First-principles data

## Ca2Pd2In3(001) (C2/m), 13.6 Å thick
HSE06 results
N(E) within ~0.2 eV of E_F: 0.517 states/eV per atom

## La2Zn2CdGa2 (C2/m)
SevenNet-0 (machine-learned potential) results
K_0: 58 GPa